Computed values

[HSE06] near-interfacial V_O in an amorphous SiO2/InGaZnO4 bilayer, both layers amorphous, 5.6 Å from interface 1 on the amorphous SiO2 side (remark: one site in one model; one charge is only metastable; a lower state of another sort isn't counted; this method missed its lab check): thermodynamic charge-state transition energy (+2/+1) measured from the valence band top of amorphous InGaZnO4 = 3.46 eV